Simulation summary

Q: What does r²SCAN give for orthorhombic Cu1 Pt2 Sc2 Zn1 (space group Ibam)?
A: The permittivity at 633 nm (ε1) is -2.8 and the permittivity at 633 nm (ε2) is 21.

Q: What does r²SCAN give for Mg8Zn2Sn (space group C2/m)?
A: The permittivity at 633 nm (ε1) is -27 and the permittivity at 633 nm (ε2) is 29.

Q: What does r²SCAN give for monoclinic Cu3 Y2 Zn2 (space group C2/m)?
A: The permittivity at 633 nm (ε1) is -7.3 and the permittivity at 633 nm (ε2) is 13.

Task: estimate the r²SCAN result for cubic Ga7 Hf1 (space group Fm-3m).
Answer: permittivity at 633 nm (ε1) -32 and permittivity at 633 nm (ε2) 24